When Ca2Pt2Sn3 in C2/m is calculated with r²SCAN, the ε2 at 3 eV excluding the intraband (Drude) term is 9.2 and the ε2 at 5 eV excluding the intraband (Drude) term is 7.5.